Relaxed structures from a DFT study of interstitial O near the interface of amorphous Al2O3 on amorphous SiO2

They can include metastable forms and reference structures, such as a clean host or a free molecule. Learned potentials proposed many of the starting structures, and made any amorphous part.

A periodic cell (Al52O149Si35), relaxed in HSE06:
236
Lattice="11 0 0 0 11 0 0 0 24.3453" pbc="T T T"
Al 5.341 1.025 0.095
Al 2.478 2.924 0.143
Al 2.383 8.445 0.064
O 2.87 6.366 0.215
Si 7.114 7.444 0.259
O 4.179 8.754 0.333
O 1.018 1.968 0.364
Si 8.881 5.185 0.428
O 4.055 2.171 0.494
Al 5.976 4.841 0.585
O 2.363 10.326 0.612
Al 0.853 0.233 0.776
Al 10.49 2.825 0.855
O 7.628 4.378 1.137
O 9.42 1.553 1.196
O 6.055 6.564 1.181
Al 9.837 7.79 1.248
O 8.079 8.333 1.258
Al 3.824 10.048 1.605
O 5.138 0.219 1.711
O 9.53 6.066 1.658
O 1.873 8.026 1.712
O 2.624 3.695 1.77
Al 2.376 6.341 1.944
O 5.42 4.112 2.067
Al 4.159 2.948 2.17
O 10.905 3.552 2.409
O 0.609 10.878 2.523
Al 8.493 1.277 2.585
O 10.516 8.543 2.618
Al 7.399 9.106 2.844
O 7.478 10.848 2.792
O 1.179 5.544 2.936
Al 5.424 6.787 2.923
Al 1.252 9.208 2.891
Al 7.116 4.122 2.993
Al 10.309 5.157 2.99
O 5.795 8.471 2.959
O 7.069 2.283 3.094
Al 1.508 3.695 3.193
O 3.679 6.444 3.191
O 3.068 9.895 3.179
Al 5.912 0.873 3.255
O 4.399 1.994 3.623
O 8.742 4.399 3.68
Al 0.307 0.889 3.936
O 1.641 2.009 3.899
O 6.349 5.614 3.923
O 9.584 1.357 3.981
O 8.381 8.389 4.088
O 10.164 6.266 4.33
Al 10.192 7.995 4.34
O 2.751 4.077 4.433
O 0.977 8.552 4.524
Al 3.855 10.291 4.691
O 5.535 10.844 4.678
Al 3.029 5.756 4.785
Al 3.138 2.341 4.984
Al 9.121 5.184 5.341
Al 9.396 2.365 5.425
O 10.857 3.307 5.415
O 0.232 10.895 5.458
O 2.974 0.533 5.598
O 3.555 8.804 5.615
O 4.401 5.708 5.824
Al 6.213 5.935 5.756
Al 7.883 8.208 5.798
O 7.992 6.383 6.002
Al 1.873 8.323 5.976
O 8.362 3.643 6.055
O 1.993 6.585 6.13
O 7.963 10.032 6.106
Al 6.495 0.024 6.223
O 6.1 7.725 6.154
O 9.826 8.34 6.181
Al 9.681 10.421 6.442
Al 1.581 0.141 6.588
O 6.557 1.661 6.6
O 9.48 1.224 6.745
O 3.516 2.956 6.677
O 10.288 5.47 6.722
Al 4.725 8.516 6.887
Al 10.968 3.917 7.024
O 6.09 4.584 7.008
Al 7.099 3.161 7.15
Al 4.332 4.537 7.264
O 5.591 9.989 7.26
O 1.681 9.505 7.351
Al 9.806 6.898 7.612
O 1.256 1.446 7.698
O 1.537 4.22 7.675
Al 1.831 5.929 7.849
Al 2.508 2.796 8.237
O 10.106 10.47 8.181
Al 10.498 1.302 8.331
O 3.535 5.85 8.33
O 10.115 3.099 8.37
O 0.45 6.948 8.459
O 8.753 8.107 8.512
O 3.984 8.73 8.513
O 8.704 5.688 8.737
O 7.346 3.289 8.949
O 4.247 3.593 8.965
Al 2.42 9.362 9.016
Al 5.696 9.584 8.999
Al 8.925 9.697 9.225
Al 8.963 4.04 9.328
O 7.306 10.358 9.333
Al 7.737 6.987 9.401
O 6.205 7.886 9.601
O 5.042 0.08 9.728
Al 5.819 3.619 9.836
O 1.926 2.701 9.925
O 2.414 10.834 9.965
Al 3.705 5.304 10.116
O 10.819 1.016 10.167
O 1.742 5.428 10.151
Al 0.662 6.853 10.24
O 1.878 8.184 10.304
O 5.599 5.26 10.386
Al 6.652 0.606 10.531
Al 1.569 1.216 10.803
O 9.521 9.848 10.83
O 8.278 1.189 10.922
O 9.743 4.145 10.877
O 5.908 2.369 11.101
O 7.764 6.72 11.128
O 3.982 6.838 11.101
Al 4.007 10.794 11.116
Si 9.644 0.394 11.198
Al 5.836 6.935 11.194
O 10.301 7.23 11.184
Al 1.517 3.931 11.257
Si 2.915 7.947 11.615
O 3.317 4.12 11.668
O 3.667 9.287 11.872
O 5.788 10.883 11.955
O 3.059 0.941 12.068
Si 9.033 7.046 12.143
O 0.929 2.352 12.166
O 7.566 3.947 12.237
Si 9.145 4.265 12.373
Si 6.424 2.913 12.602
O 0.903 4.929 12.578
O 10.189 0.604 12.704
O 5.976 7.732 12.748
O 1.988 7.34 12.772
O 9.238 5.722 13.039
O 8.539 8.203 13.152
Si 10.778 1.999 13.29
O 5.296 3.814 13.328
Si 3.696 3.983 13.264
O 9.713 3.173 13.381
Si 6.069 0.201 13.518
O 6.84 1.642 13.511
Si 1.647 5.938 13.554
Si 3.215 1.067 13.701
Si 7.03 8.355 13.779
O 3.093 2.654 13.988
O 3.078 5.272 14.023
O 6.844 9.95 14.133
O 4.625 0.464 14.191
O 2.099 0.175 14.44
O 0.172 1.771 14.825
O 0.702 6.313 14.784
O 6.927 7.613 15.215
Si 1.031 0.637 15.57
O 0.148 10.43 16.121
Si 0.032 6.497 16.215
O 10.445 7.989 16.373
O 9.821 5.47 16.538
O 1.835 1.287 16.784
Si 6.713 7.68 16.802
O 7.634 0.713 16.979
O 5.316 6.981 17.206
Si 10.658 9.346 17.207
O 1.164 6.257 17.326
O 6.788 9.223 17.321
O 8.625 1.647 17.463
O 7.812 6.814 17.573
O 1.586 3.691 17.703
Si 8.878 5.666 17.846
O 3.167 8.182 17.878
O 9.292 9.812 17.914
Si 7.781 10.342 17.926
Si 1.829 2.164 18.112
O 8.164 4.244 18.144
Si 1.8 5.166 18.306
Si 4.158 6.965 18.301
O 3.367 5.548 18.377
O 0.721 9.104 18.394
Si 8.098 2.716 18.63
O 3.268 2.008 18.837
Si 2.226 8.976 18.921
O 6.611 2.271 19.08
O 9.758 6.231 19.088
O 2.796 10.452 19.126
O 0.737 1.578 19.178
O 7.32 10.763 19.426
O 1.048 5.188 19.743
O 4.683 7.22 19.83
Si 3.369 0.754 19.857
O 9.104 2.528 19.888
Si 6.411 0.966 20.035
O 4.893 0.484 20.181
O 2.329 8.147 20.316
Si 10.661 5.774 20.352
Si 0.815 1.371 20.796
Si 3.646 7.536 21.046
O 2.393 1.094 21.133
O 9.704 4.746 21.149
Si 9.68 3.163 21.267
O 10.884 0.202 21.375
O 6.778 1.39 21.519
O 0.22 2.7 21.493
O 0.062 6.825 21.468
O 3.338 6.233 21.936
O 4.327 8.641 22.01
O 9.951 8.975 22.122
O 8.754 2.71 22.501
Si 0.046 7.902 22.648
Si 10.062 10.504 22.593
O 8.586 0.111 22.812
Si 7.744 1.481 22.79
O 1.547 8.414 22.932
O 2.481 4.095 23.263
Si 3.411 5.396 23.312
Si 5.048 9.176 23.319
O 5.128 10.748 23.326
O 6.455 8.39 23.518
O 4.945 4.946 23.599
O 8.004 6.27 23.892
O 10.799 10.506 24.011
O 6.839 1.781 24.088
O 10.524 7.409 24.093
O 9.994 4.207 24.249

A periodic cell (Al52O149Si35, charge -1, net moment 1 μB), relaxed in HSE06:
236
Lattice="11 0 0 0 11 0 0 0 24.3453" pbc="T T T"
Al 2.376 8.425 0.05
Al 5.32 1.018 0.102
Al 2.473 2.927 0.139
O 2.862 6.363 0.204
Si 7.112 7.434 0.245
O 4.177 8.723 0.348
O 1.024 1.962 0.386
Si 8.892 5.184 0.419
O 4.034 2.16 0.506
Al 5.991 4.826 0.564
O 2.375 10.313 0.615
Al 0.874 0.225 0.787
Al 10.495 2.82 0.861
O 7.641 4.371 1.135
O 9.421 1.558 1.213
O 6.06 6.552 1.175
Al 9.843 7.787 1.226
O 8.079 8.328 1.244
Al 3.832 10.025 1.603
O 5.132 0.212 1.725
O 9.522 6.069 1.661
O 1.867 8.012 1.705
O 2.627 3.713 1.769
Al 2.378 6.329 1.933
O 5.43 4.103 2.052
Al 4.158 2.951 2.165
O 10.908 3.549 2.418
O 0.624 10.87 2.535
Al 8.494 1.272 2.593
O 10.518 8.535 2.607
Al 7.405 9.098 2.831
O 7.48 10.842 2.795
O 1.178 5.545 2.936
Al 5.427 6.777 2.908
Al 1.259 9.196 2.886
Al 7.123 4.117 2.98
Al 10.308 5.157 2.983
O 5.801 8.461 2.956
O 7.073 2.279 3.105
Al 1.51 3.698 3.193
O 3.681 6.438 3.185
O 3.076 9.873 3.18
Al 5.912 0.872 3.253
O 4.403 2.001 3.623
O 8.746 4.396 3.681
Al 0.316 0.886 3.938
O 1.65 2.008 3.893
O 6.351 5.607 3.914
O 9.59 1.348 3.988
O 8.386 8.387 4.081
O 10.168 6.263 4.328
Al 10.196 7.991 4.331
O 2.748 4.079 4.437
O 0.982 8.544 4.523
Al 3.86 10.285 4.686
O 5.538 10.844 4.68
Al 3.032 5.758 4.784
Al 3.144 2.342 4.979
Al 9.126 5.182 5.338
Al 9.409 2.36 5.429
O 10.874 3.295 5.417
O 0.243 10.892 5.461
O 2.981 0.53 5.591
O 3.563 8.803 5.62
Al 6.218 5.934 5.745
O 4.409 5.705 5.819
Al 7.891 8.206 5.792
O 7.996 6.38 5.992
Al 1.879 8.322 5.979
O 8.379 3.64 6.056
O 2.004 6.585 6.139
O 6.107 7.725 6.148
O 7.974 10.031 6.101
Al 6.505 0.023 6.221
O 9.833 8.337 6.176
Al 9.691 10.418 6.442
Al 1.592 0.139 6.589
O 6.572 1.66 6.597
O 3.527 2.952 6.671
O 10.298 5.468 6.716
O 9.49 1.22 6.75
Al 4.737 8.519 6.889
Al 10.985 3.918 7.021
O 6.101 4.58 6.993
Al 7.114 3.161 7.147
Al 4.345 4.532 7.259
O 5.608 9.988 7.263
O 1.698 9.507 7.355
Al 9.822 6.894 7.614
O 1.272 1.447 7.696
O 1.554 4.22 7.671
Al 1.849 5.928 7.868
Al 2.526 2.795 8.239
O 10.123 10.466 8.178
Al 10.517 1.3 8.334
O 3.558 5.845 8.329
O 10.133 3.098 8.363
O 0.462 6.949 8.459
O 8.768 8.105 8.508
O 4.001 8.73 8.513
O 8.72 5.687 8.73
O 7.367 3.295 8.941
O 4.271 3.583 8.951
Al 2.445 9.377 9.023
Al 5.715 9.581 9.006
Al 8.943 9.693 9.226
Al 8.985 4.04 9.326
O 7.326 10.353 9.338
Al 7.754 6.985 9.402
O 6.224 7.884 9.602
O 5.064 0.075 9.735
Al 5.838 3.619 9.831
O 1.946 2.708 9.925
O 2.439 10.847 9.968
Al 3.726 5.309 10.118
O 1.759 5.435 10.137
O 10.847 1.017 10.161
Al 0.681 6.862 10.244
O 1.899 8.192 10.297
O 5.616 5.261 10.374
Al 6.674 0.604 10.543
Al 1.599 1.223 10.813
O 9.552 9.846 10.823
O 8.309 1.187 10.907
O 9.79 4.146 10.862
O 5.931 2.37 11.089
O 7.784 6.707 11.122
O 4.002 6.843 11.093
Al 4.05 10.81 11.144
Si 9.673 0.391 11.193
Al 5.861 6.928 11.203
O 10.312 7.23 11.175
Al 1.534 3.939 11.261
Si 2.938 7.954 11.61
O 3.341 4.136 11.653
O 3.696 9.29 11.863
O 5.802 10.917 11.97
O 3.081 0.953 12.078
Si 9.05 7.037 12.145
O 0.95 2.36 12.164
O 7.599 3.944 12.185
Si 9.176 4.257 12.357
Si 6.458 2.92 12.588
O 0.935 4.942 12.582
O 10.225 0.596 12.692
O 1.997 7.353 12.753
O 6.001 7.698 12.76
O 9.27 5.707 13.027
O 8.558 8.182 13.154
Si 10.802 1.992 13.292
O 5.335 3.839 13.296
Si 3.735 4.015 13.252
O 9.727 3.157 13.361
O 6.89 1.659 13.496
Si 6.116 0.217 13.55
Si 1.671 5.959 13.562
Si 3.258 1.104 13.715
Si 7.05 8.329 13.806
O 3.129 2.694 13.976
O 3.12 5.308 14
O 6.882 9.932 14.069
O 4.667 0.504 14.192
O 2.156 0.228 14.471
O 0.188 1.766 14.822
O 0.744 6.344 14.793
O 6.945 7.618 15.238
Si 1.047 0.636 15.585
O 0.236 10.352 16.029
Si 0.022 6.513 16.215
O 10.397 7.981 16.369
O 6.885 0.29 16.488
O 9.855 5.428 16.474
O 1.751 1.305 16.845
Si 6.762 7.692 16.855
O 5.297 7.054 17.198
Si 10.606 9.376 17.163
O 1.144 6.299 17.343
O 7.737 6.586 17.505
O 6.945 9.143 17.45
O 8.494 1.32 17.72
O 1.581 3.736 17.708
O 9.264 9.958 17.74
Si 7.764 10.663 17.749
Si 8.871 5.516 17.771
O 3.137 8.255 17.897
O 8.288 4.04 18.024
Si 1.778 2.211 18.155
Si 1.796 5.212 18.316
Si 4.149 7.039 18.289
O 3.354 5.616 18.375
O 0.662 9.125 18.377
Si 8.128 2.556 18.649
O 3.219 2.038 18.863
Si 2.159 9.016 18.931
O 9.723 6.114 19.033
O 6.599 2.364 19.215
O 2.696 10.496 19.208
O 0.691 1.683 19.253
O 7.183 10.809 19.319
O 1.052 5.216 19.762
O 4.657 7.268 19.834
Si 3.316 0.801 19.903
Si 6.362 0.98 20.037
O 9.096 2.522 19.977
O 4.826 0.546 20.251
Si 10.63 5.775 20.321
O 2.281 8.16 20.319
Si 0.772 1.416 20.86
Si 3.605 7.552 21.031
O 2.356 1.177 21.188
O 9.724 4.777 21.208
Si 9.62 3.196 21.327
O 10.916 0.174 21.415
O 10.988 6.906 21.384
O 6.755 1.277 21.564
O 0.133 2.678 21.642
O 3.317 6.237 21.925
O 4.267 8.637 22.039
O 9.882 8.999 22.192
O 8.617 2.828 22.541
Si 10.995 7.904 22.627
Si 10.066 10.527 22.636
Si 7.706 1.519 22.807
O 8.643 0.216 22.9
O 1.499 8.4 22.941
O 2.478 4.094 23.261
Si 3.405 5.397 23.294
Si 5.029 9.159 23.323
O 5.101 10.727 23.361
O 6.441 8.374 23.508
O 4.938 4.949 23.595
O 7.992 6.251 23.883
O 6.802 1.798 24.121
O 10.493 7.351 24.067
O 10.807 10.476 24.06
O 10.02 4.211 24.264

A periodic cell (Al52O149Si35, charge -2), relaxed in HSE06:
236
Lattice="11 0 0 0 11 0 0 0 24.3453" pbc="T T T"
Al 5.276 1.005 0.046
Al 2.358 8.437 0.045
Al 2.439 2.922 0.13
O 2.825 6.358 0.189
Si 7.093 7.406 0.234
O 4.17 8.691 0.338
O 0.999 1.942 0.383
Si 8.853 5.141 0.396
O 3.992 2.134 0.487
Al 5.946 4.803 0.543
O 2.413 10.313 0.623
Al 0.913 0.212 0.826
Al 10.459 2.781 0.864
O 7.597 4.345 1.117
O 9.378 1.541 1.242
O 6.035 6.529 1.161
Al 9.831 7.755 1.223
O 8.063 8.297 1.233
O 9.508 6.026 1.624
Al 3.868 9.988 1.614
O 5.149 0.209 1.689
O 1.86 8.01 1.697
O 2.603 3.69 1.76
Al 2.357 6.322 1.927
O 5.397 4.069 2.031
Al 4.127 2.916 2.154
O 10.89 3.527 2.403
Al 8.485 1.252 2.635
O 10.513 8.502 2.604
O 0.636 10.847 2.56
Al 7.394 9.077 2.829
O 7.47 10.821 2.805
O 1.15 5.526 2.899
Al 5.406 6.766 2.897
O 5.777 8.457 2.911
Al 1.259 9.171 2.901
Al 7.098 4.1 2.971
Al 10.283 5.131 2.965
O 7.053 2.261 3.1
Al 1.49 3.686 3.19
O 3.662 6.423 3.18
O 3.09 9.851 3.181
Al 5.897 0.853 3.253
O 4.382 1.968 3.609
O 8.723 4.379 3.662
O 1.64 1.995 3.886
O 6.331 5.595 3.888
Al 0.318 0.862 3.968
O 9.589 1.323 4.013
O 8.375 8.361 4.071
O 10.158 6.235 4.308
Al 10.194 7.962 4.335
O 2.736 4.064 4.425
O 0.99 8.504 4.524
Al 3.858 10.264 4.7
O 5.535 10.824 4.682
Al 3.043 5.733 4.802
Al 3.131 2.32 4.982
Al 9.131 5.153 5.337
O 10.869 3.286 5.405
Al 9.414 2.334 5.459
O 0.246 10.862 5.473
O 2.965 0.506 5.589
O 3.584 8.772 5.614
Al 6.223 5.915 5.739
O 4.424 5.668 5.816
Al 7.9 8.181 5.794
O 7.991 6.353 5.962
Al 1.899 8.291 5.984
O 8.384 3.62 6.056
O 2.024 6.554 6.147
O 6.114 7.714 6.139
O 7.979 10.009 6.096
Al 6.512 0.004 6.234
O 9.83 8.307 6.165
Al 9.693 10.402 6.459
Al 1.593 0.102 6.621
O 6.589 1.649 6.564
O 3.545 2.927 6.659
O 10.313 5.452 6.698
O 9.493 1.198 6.77
Al 4.754 8.511 6.903
Al 0.007 3.902 7.018
O 6.125 4.56 6.977
Al 7.124 3.139 7.161
Al 4.38 4.49 7.275
O 1.713 9.461 7.342
O 5.609 9.988 7.287
Al 9.854 6.861 7.635
O 1.267 1.463 7.656
O 1.579 4.194 7.664
Al 1.885 5.894 7.892
Al 2.55 2.757 8.238
O 10.15 10.445 8.181
O 3.594 5.795 8.336
Al 10.542 1.288 8.362
O 10.143 3.09 8.35
O 0.489 6.903 8.467
O 8.812 8.082 8.519
O 4.011 8.68 8.507
O 8.738 5.66 8.71
O 7.372 3.271 8.95
O 4.321 3.525 8.945
Al 2.472 9.363 9.041
Al 5.725 9.565 9.045
Al 8.975 9.677 9.243
Al 8.99 4.012 9.327
O 7.356 10.321 9.339
Al 7.784 6.961 9.396
O 6.246 7.838 9.578
O 2.294 10.841 9.841
O 2.004 2.682 9.925
Al 5.859 3.54 9.897
O 5.055 10.97 9.859
Al 3.762 5.272 10.131
O 1.791 5.396 10.14
O 10.879 1.047 10.164
Al 0.713 6.827 10.258
O 1.93 8.148 10.299
O 5.634 5.208 10.387
Al 6.759 0.499 10.676
Al 1.704 1.163 10.799
O 9.611 9.84 10.825
O 8.381 1.191 10.886
O 9.788 4.125 10.858
O 7.806 6.65 11.107
O 4.025 6.815 11.083
Si 9.733 0.39 11.189
O 5.973 2.315 11.17
Al 5.883 6.887 11.18
O 10.327 7.187 11.164
Al 1.589 3.89 11.266
Al 4.436 10.708 11.493
Si 2.953 7.913 11.617
O 3.384 4.115 11.672
O 3.665 9.248 11.939
O 3.232 0.864 12.128
Si 9.066 6.989 12.136
O 6.045 10.826 12.091
O 1.056 2.303 12.157
O 7.624 3.885 12.24
Si 9.194 4.211 12.361
O 0.955 4.88 12.586
O 10.295 0.572 12.694
Si 6.502 2.835 12.678
O 1.997 7.285 12.736
O 6.01 7.695 12.703
O 9.298 5.667 13.024
O 8.571 8.136 13.133
Si 10.89 1.966 13.269
O 9.814 3.128 13.342
O 5.367 3.799 13.34
Si 3.772 3.982 13.275
Si 1.67 5.91 13.566
O 7.001 1.69 13.676
Si 3.397 1.07 13.765
Si 7.051 8.308 13.765
O 3.17 2.659 13.995
O 3.116 5.265 14.025
O 6.958 9.856 14.158
O 4.787 0.537 14.34
O 2.279 0.203 14.526
Si 6.417 0.343 14.464
O 0.297 1.776 14.799
O 0.722 6.336 14.782
O 6.893 7.46 15.141
Si 1.133 0.642 15.571
O 6.862 0.517 16.009
O 0.286 10.368 15.973
Si 10.965 6.563 16.181
O 9.754 5.526 16.438
O 10.38 8.044 16.367
Si 6.701 7.757 16.726
O 1.755 1.307 16.882
O 6.891 9.277 17.073
Si 10.537 9.482 17.1
O 5.227 7.174 17.167
O 1.059 6.316 17.33
Si 7.603 10.845 17.361
O 7.683 6.759 17.539
O 9.149 10.139 17.478
O 8.357 1.448 17.647
O 1.523 3.752 17.74
Si 8.773 5.625 17.737
O 8.116 4.172 17.946
O 3.022 8.322 17.887
Si 1.742 2.227 18.177
Si 4.068 7.118 18.243
Si 1.739 5.25 18.298
O 3.295 5.677 18.312
O 0.567 9.289 18.382
Si 8.064 2.682 18.584
O 6.771 10.91 18.832
O 3.181 2.086 18.9
Si 2.07 9.099 18.939
O 9.656 6.137 19.018
O 0.669 1.665 19.277
O 6.605 2.484 19.324
O 2.718 10.53 19.295
O 9.171 2.715 19.796
O 1.012 5.289 19.755
O 4.564 7.314 19.799
Si 6.317 0.992 19.904
Si 3.284 0.875 19.971
Si 10.582 5.846 20.3
O 2.195 8.201 20.309
O 4.795 0.755 20.401
Si 0.725 1.442 20.889
Si 3.518 7.568 21.008
O 2.31 1.253 21.242
Si 9.563 3.276 21.235
O 9.721 4.858 21.241
O 7.072 0.853 21.322
O 10.917 7.017 21.328
O 10.924 0.176 21.474
O 0.033 2.693 21.636
O 3.247 6.239 21.898
O 4.218 8.616 22.032
O 8.434 2.882 22.317
O 9.817 9.05 22.264
Si 7.684 1.488 22.649
Si 10.949 7.939 22.629
Si 10.083 10.564 22.722
O 1.464 8.411 22.942
O 8.753 0.369 23.081
O 2.439 4.09 23.25
Si 3.359 5.4 23.272
Si 5.008 9.123 23.306
O 5.084 10.69 23.331
O 6.422 8.341 23.486
O 4.895 4.958 23.572
O 6.659 1.842 23.849
O 7.966 6.222 23.865
O 10.469 7.329 24.051
O 10.854 10.424 24.123
O 9.942 4.13 24.226

A periodic cell (Al52O149Si35, charge +1, net moment 1 μB), relaxed in HSE06:
236
Lattice="11 0 0 0 11 0 0 0 24.3453" pbc="T T T"
Al 5.326 1.022 0.106
Al 2.395 8.446 0.069
Al 2.479 2.939 0.152
O 2.872 6.368 0.211
Si 7.121 7.444 0.257
O 4.194 8.751 0.318
O 1.022 1.977 0.363
Si 8.882 5.183 0.429
O 4.05 2.176 0.501
Al 5.974 4.843 0.59
O 2.387 10.321 0.612
Al 0.885 0.238 0.773
Al 10.489 2.826 0.859
O 7.628 4.379 1.133
O 9.396 1.566 1.174
O 6.059 6.567 1.175
Al 9.836 7.79 1.257
O 8.082 8.335 1.255
O 9.544 6.064 1.649
Al 3.843 10.024 1.623
O 5.142 0.213 1.71
O 1.881 8.026 1.711
O 2.625 3.716 1.77
Al 2.378 6.337 1.947
O 5.42 4.118 2.07
Al 4.155 2.958 2.182
O 10.906 3.556 2.404
O 0.615 10.881 2.512
Al 8.494 1.283 2.582
O 10.517 8.55 2.617
Al 7.394 9.114 2.841
O 7.479 10.854 2.786
O 1.179 5.547 2.943
Al 5.427 6.794 2.922
O 5.782 8.485 2.93
Al 1.255 9.209 2.892
Al 7.116 4.125 2.998
Al 10.311 5.16 2.994
O 7.069 2.288 3.091
Al 1.507 3.698 3.199
O 3.684 6.445 3.186
O 3.067 9.893 3.185
Al 5.913 0.877 3.258
O 4.402 1.992 3.623
O 8.744 4.401 3.677
Al 0.313 0.889 3.933
O 1.647 2.009 3.89
O 6.355 5.623 3.921
O 9.591 1.363 3.968
O 8.373 8.389 4.082
O 10.157 6.273 4.327
Al 10.189 8.001 4.34
O 2.761 4.075 4.427
O 0.974 8.554 4.521
Al 3.856 10.294 4.696
O 5.537 10.842 4.675
Al 3.034 5.756 4.78
Al 3.141 2.341 4.986
Al 9.119 5.188 5.34
Al 9.399 2.366 5.417
O 10.863 3.306 5.408
O 0.234 10.896 5.453
O 2.974 0.537 5.6
O 3.555 8.805 5.615
O 4.404 5.708 5.823
Al 6.215 5.938 5.758
Al 7.881 8.212 5.795
O 7.994 6.387 6.009
Al 1.873 8.324 5.97
O 8.366 3.644 6.052
O 1.994 6.584 6.115
O 6.098 7.729 6.144
O 7.963 10.034 6.104
Al 6.496 0.026 6.222
O 9.825 8.346 6.177
Al 9.681 10.421 6.438
Al 1.579 0.141 6.587
O 6.555 1.663 6.597
O 9.482 1.225 6.738
O 3.515 2.959 6.679
O 10.292 5.47 6.716
Al 4.724 8.515 6.884
Al 10.965 3.915 7.021
O 6.092 4.587 7.011
Al 7.101 3.162 7.147
Al 4.333 4.538 7.261
O 1.679 9.503 7.348
O 5.59 9.989 7.256
Al 9.807 6.897 7.604
O 1.255 1.444 7.701
O 1.532 4.22 7.676
Al 1.83 5.93 7.823
Al 2.504 2.797 8.235
O 10.106 10.473 8.179
Al 10.495 1.302 8.325
O 3.528 5.851 8.324
O 10.115 3.097 8.37
O 0.456 6.945 8.45
O 8.76 8.105 8.512
O 3.986 8.729 8.513
O 8.71 5.684 8.738
O 7.345 3.284 8.951
O 4.242 3.599 8.971
Al 2.416 9.354 9.008
Al 5.698 9.582 8.992
Al 8.927 9.695 9.222
Al 8.962 4.036 9.327
O 7.308 10.356 9.331
Al 7.742 6.984 9.395
O 6.208 7.882 9.592
O 5.043 0.079 9.725
Al 5.817 3.615 9.835
O 1.926 2.698 9.927
O 2.411 10.826 9.963
Al 3.703 5.3 10.105
O 10.814 1.015 10.17
O 1.744 5.422 10.168
Al 0.665 6.847 10.227
O 1.877 8.181 10.304
O 5.6 5.256 10.389
Al 6.653 0.601 10.522
Al 1.564 1.21 10.79
O 9.517 9.845 10.832
O 8.272 1.187 10.934
O 9.73 4.136 10.884
O 5.909 2.366 11.108
O 7.766 6.721 11.125
O 3.981 6.835 11.094
Al 3.996 10.784 11.099
Si 9.639 0.39 11.199
Al 5.833 6.932 11.174
O 10.311 7.224 11.186
Al 1.524 3.925 11.258
Si 2.915 7.943 11.61
O 3.321 4.109 11.678
O 3.661 9.286 11.878
O 5.793 10.866 11.948
O 3.066 0.939 12.061
Si 9.038 7.042 12.134
O 0.933 2.341 12.169
O 7.562 3.945 12.271
Si 9.141 4.264 12.38
Si 6.421 2.904 12.607
O 0.906 4.909 12.592
O 10.178 0.604 12.711
O 5.971 7.744 12.728
O 1.999 7.331 12.777
O 9.24 5.724 13.043
O 8.542 8.201 13.151
Si 10.776 1.999 13.282
Si 3.695 3.967 13.27
O 9.717 3.178 13.395
O 5.293 3.79 13.351
Si 6.061 0.188 13.503
O 6.835 1.628 13.526
Si 1.661 5.926 13.546
Si 3.217 1.056 13.688
Si 7.028 8.357 13.749
O 3.088 2.637 13.999
O 3.083 5.257 14.037
O 6.843 9.947 14.149
O 4.622 0.446 14.192
O 2.096 0.161 14.429
O 0.157 1.766 14.83
O 0.717 6.304 14.785
O 6.909 7.595 15.187
Si 1.04 0.64 15.55
O 0.13 10.451 16.128
Si 0.049 6.489 16.204
O 10.455 7.983 16.374
O 9.819 5.48 16.547
O 1.842 1.278 16.775
Si 6.679 7.641 16.756
O 7.655 0.81 17.148
O 5.312 6.933 17.204
Si 10.696 9.335 17.191
O 1.153 6.254 17.343
O 6.749 9.212 17.28
O 8.61 1.564 17.628
O 7.825 6.878 17.571
O 1.559 3.682 17.702
Si 8.886 5.727 17.841
O 3.165 8.151 17.859
O 9.296 9.801 17.896
Si 7.775 10.186 17.985
Si 1.816 2.156 18.1
O 8.103 4.306 18.097
Si 1.784 5.152 18.315
Si 4.147 6.934 18.304
O 3.355 5.521 18.389
O 0.734 9.115 18.395
O 3.246 2.006 18.848
Si 8.04 2.876 18.752
Si 2.248 8.963 18.91
O 6.593 2.288 19.088
O 9.732 6.23 19.119
O 2.848 10.434 19.079
O 0.71 1.56 19.151
O 7.259 10.764 19.385
O 1.022 5.174 19.745
O 4.688 7.21 19.819
Si 3.344 0.74 19.853
O 9.098 2.61 19.902
Si 6.381 0.977 20.065
O 4.873 0.521 20.216
O 2.346 8.15 20.307
Si 10.661 5.785 20.38
Si 0.785 1.365 20.774
O 2.347 1.031 21.115
Si 3.662 7.538 21.051
O 9.696 4.767 21.191
O 10.777 0.258 21.336
Si 9.716 3.188 21.325
O 6.849 1.398 21.5
O 0.257 2.731 21.456
O 0.08 6.84 21.472
O 3.35 6.236 21.933
O 4.356 8.654 21.986
O 9.982 8.99 22.096
O 8.802 2.658 22.521
Si 10.051 10.511 22.594
Si 0.069 7.923 22.656
Si 7.759 1.458 22.829
O 8.556 0.064 22.85
O 1.575 8.421 22.922
O 2.488 4.095 23.254
Si 3.418 5.397 23.315
Si 5.065 9.18 23.315
O 5.153 10.754 23.31
O 6.468 8.387 23.505
O 4.953 4.946 23.593
O 8.019 6.274 23.887
O 10.84 10.546 23.973
O 6.817 1.795 24.076
O 10.535 7.449 24.096
O 9.991 4.205 24.235
